Calculated properties

We ran PBE+SOC on rosiaite (PbSb2O6) and found that its calculated Eg (direct) is 2.322 eV.
When K2InCoF6 (No. 225) is calculated with PET-OMat-S (machine-learned potential), the bulk elastic modulus is 57 GPa.
When LaYS3 (No. 156) (+2.4% uniaxial strain along [0001]) is calculated with PBE, the strain energy Es is 1.511 meV per atom and the uniaxial stress (tension positive) is 0.835 GPa.
We ran LDA on TaMo3N2 (No. 12) and found that its average DOS within approximately ±0.4 eV of the Fermi level is 0.508 states/eV per atom.